Q: What does MACE-MPA-0 (machine-learned potential) give for SrAlB₂O₆ (R3̄)?
A: The V/N is 11.5 Å^3/atom.

Q: What does r²SCAN+rVV10 give for Hf2CrIn (P4/mmm) (+2.4% uniaxial strain along [100])?
A: The V/N is 18.9 Å^3/atom.

Task: estimate the WC result for Sr₂Au₄ZnAgAl₄ (C2/m) (at 2 gigapascals).
Answer: V/N 20.2 Å^3/atom

Q: What does DFT-LDA give for Ca2ZnSn (P4/mmm)?
A: The V/N is 24.3 Å^3/atom.

Task: estimate the HSE result for Ti3Nb2AlRu6 (C2/m).
Answer: V/N 14.5 Å^3/atom

Q: What does HSE give for molybdenum trisulphide (MoS₃) (Imma)?
A: The V/N is 18.9 Å^3/atom.

Q: What does TM give for Ca₄SSe₃ (P4/mmm)?
A: The V/N is 25.0 Å^3/atom.

Q: What does HSE give for In₄Sn₄BiSb₃ (P4̄3m)?
A: The V/N is 32.7 Å^3/atom.